Calculations on Ni3Pd4 (space group #139) with r²SCAN yield a net magnetic moment μ of 0.6 μ_B/atom.

Calculations on Ga4Ge3 (space group #15) with r²SCAN yield a theoretical density of 5.52 g/cc, an energy above the convex hull of competing phases of 35 meV/atom, a cohesive energy of 3.25 eV per atom and a DOS at the Fermi level of 0.13 per eV per atom.

Calculations on TlRuO4 (space group #13) with r²SCAN yield a theoretical direct gap Eg^dir of 0.64 eV.

Calculations on CuNb2Br2F12 (space group #2) with rev-vdW-DF2 yield a V/N of 17 A^3/atom.

With r²SCAN+U+rVV10, we obtain for ZnNiSb2O5 (space group #14) a theoretical density of 5.62 g/cc and an energy above the convex hull of competing phases of 42 meV/atom.

Calculations on Cr2ReC (space group #166) with r²SCAN yield an incompressibility of 272 GPa.

With r²SCAN+rVV10, we obtain for ZrCoNi2P (space group Pmm2) a theoretical density of 7.64 g/cc, an energy above the convex hull of competing phases of 42 meV/atom, a cohesive energy of 5.60 eV per atom and a DOS at the Fermi level of 0.69 per eV per atom.

With r²SCAN, we obtain for AgTiNbO5 (space group P21/c) an E_form of -2.5 eV per atom.

With r²SCAN, we obtain for LuFe4Si2 (space group #58) a largest local moment of 2.58 μB, a volume magnetization μ0M of 0.00 T, an abs((N_↑ − N_↓)/(N_↑ + N_↓)) at EF of 0.00 % and a magnetic energy difference ΔE = E_other − EFM (lowest-energy other order) of -4.9 meV per magnetic atom.

Calculations on silica (SiO2) (space group #62) with r²SCAN yield an E_form of -2.8 eV per atom. In the lab, SiO2 (phase not stated) shows a formation enthalpy of -908.3 kJ/mol (298 K).

Calculations on YVCo3 (space group #187) with r²SCAN (remark: the magnetic order is undecided) yield a largest local moment of 1.77 μB, a volume magnetization μ0M of 0.00 T and an abs((N_↑ − N_↓)/(N_↑ + N_↓)) at EF of 0.00 %.

With r²SCAN, we obtain for Cu4In3AlSe8 (space group #1) a theoretical density of 5.48 g/cc, an energy above the convex hull of competing phases of 3 meV/atom and a cohesive energy of 3.52 eV per atom.

With r²SCAN, we obtain for Cr6TeO12 (space group #148) a net magnetic moment μ of 0.8 μ_B/atom.

With r²SCAN, we obtain for Sc2Ta3Ir5 (space group #11) a theoretical density of 16.23 g/cc, an energy above the convex hull of competing phases of 61 meV/atom, a cohesive energy of 7.53 eV per atom and a DOS at the Fermi level of 0.49 per eV per atom.

With r²SCAN+U+rVV10, we obtain for FeSbO3 (space group #148) a V/N of 15 A^3/atom.

Calculations on Ti2FeCoSi (space group #8) with r²SCAN yield a net magnetic moment μ of 0.3 μ_B/atom.